DFT results

Calculations on Ar at a Σ = 11 (332)[1-10] symmetric tilt GB in body-centred cubic Mo (solute concentration at the boundary of 1 atom/0.93 nm²) with RPBE (remark: only its sign in r2SCAN was checked against measurements) yield a change in Griffith work of interfacial separation per solute atom (Rice-Wang, negative if embrittling), solute at the energetically preferred site on either fracture surface of -6.62 eV.
Calculations on Cu substituting for Sc at the coincidence interface of Al3Sc(111) with Si-terminated 3C-SiC(111) (one solute atom per 1.16 nm², matched at 4:13 surface cells, rotated by 13.9°, SiC strained by 4.1% and 4.1%) with PBEsol (remark: the same calculation in r2SCAN missed its lab check; an idealized interface, with no sites tried inside the SiC; the conductor would break within itself first; includes a transfer of charge that parted faces wouldn't have) yield a change in Griffith work of interfacial separation per solute atom (Rice-Wang, negative if embrittling), solute on the SiC fracture surface of 1.66 eV.
With PBEsol, we obtain for interfacial Cr in the Rh(111)/Ti-TiN(111) coincidence interface (Ti-terminated TiN) (interfacial solute density of one atom per 1.00 nm², 16:13 surface cells in coincidence at 13.9°, TiN side strained by -0.4% and -0.4%) (remark: the same calculation in r2SCAN missed its lab check; an idealized interface, with no sites tried inside the TiN; the conductor would break within itself first) a change in Griffith work of interfacial separation per solute atom (Rice-Wang, negative if embrittling), solute on the TiN fracture surface of 1.82 eV.
With RPBE, we obtain for substitutional Mo on the Al site at the Σ3 (111)[1-10] symmetric tilt grain boundary of CsCl-type IrAl (solute concentration at the boundary of 1 atom/0.62 nm²) (remark: not checked against measurements; the fracture surfaces are metastable) a free-surface minus interface segregation energy per solute atom (Rice-Wang, negative = embrittling), with the solute at its as-cleaved surface site of 1.36 eV.